DFT results

HSE06 on r²SCAN geometries run on amorphous InGaZnO4 (cooled at 3 K/ps), In atom (neighbours O at 2.05, 2.07, 2.10 and 2.20 Å; nearest metal Ga at 2.98 Å; 2.12 Å from the defect) at an O vacancy (charge +1; the missing O was bonded to 2 In, 1 Ga and 1 Zn; nearest metals Ga at 1.6 Å, Zn at 2.0 Å, In at 2.1 Å, In at 2.5 Å and Zn at 3.3 Å) (remark: not checked against measurements; a learned potential made the glass; this method's Ga and In couplings were 30 to 70% too small in two measured radicals; the isotropic part lacks core polarization; this form is never the stable one in HSE06) finished: isotropic ¹¹⁵In hyperfine coupling = 440 MHz, principal ¹¹⁵In hyperfine value (smallest in size) = 402 MHz, principal ¹¹⁵In hyperfine value (middle in size) = 405 MHz, principal ¹¹⁵In hyperfine value (largest in size) = 514 MHz